First-principles data

| compound | space group | functional | remark | energy of formation [eV/atom] | expt. |
|---|---|---|---|---|---|
| MgZnNa2F6 | Fm-3m | PBEsol | - | -2.81 | - |
| rhombohedral ordered Mg0.4Cd0.2Zn0.4Te | R3m | LDA | - | -0.54 | - |
| MoSiSb | I4mm | TM | - | -0.13 | - |
| hexagonal MgCo6P4 | P-6m2 | HSE06 | - | -0.38 | - |
| cubic CsAg3Br4 | Pm-3m | r2SCAN+D3(BJ) | doubtful: it includes the strain energy of another functional's geometry | -0.70 | - |
| trigonal ordered Ga0.25Al0.75As0.5Sb0.5 | P3m1 | HSE06 | - | -0.37 | - |
| monoclinic Ir2SbAsSe2 | P2_1 | PBEsol | - | -0.48 | - |
| tetragonal Zn4RhNi | I4/mmm | PBEsol | - | -0.21 | - |
| tetragonal ordered In0.6Al0.4P | I-4m2 | r2SCAN | - | -0.50 | - |
| triclinic ScBi2SbS6 | P1 | PBEsol | - | -0.72 | - |
| cubic LiBeSb | F-43m | r2SCAN+D3(BJ) | - | -0.24 | - |
| tetragonal NbIrCo2 | P4/mmm | PET-OMat-S (machine-learned potential) | - | -0.31 | - |
| α-PbO2-type CaCl2 | - | LDA | - | -2.63 | CaCl2 (Pnnm): formation enthalpy = -795 kJ/mol (298.15 K) |
| trigonal BaZnO2 | P3_121 | optB86b-vdW | - | -2.25 | - |
| tetragonal Mn2CdSi | P4/mmm | RPA@PBEsol | doubtful: it includes the strain energy of another functional's geometry | 0.00 | - |
| Zn2Pb3Te5 | I-4m2 | r2SCAN+rVV10 | doubtful: it includes the strain energy of another functional's geometry | -0.27 | - |